Calculated properties

CoSi [P213], interstitial S, another low site, S next to 3 Co and 2 Si, host Co displaced off the lattice sites, 0.85 Å from the nearest ideal Co site
functional: RPBE on rescaled r2SCAN geometries
remark: not checked against measurements; the small cell strains the interstitial, raising its energy
relative energy (above r2SCAN's most stable site, which has S next to 3 Co and 2 Si, host Si displaced off the lattice sites; without zero-point energy): 0.15 eV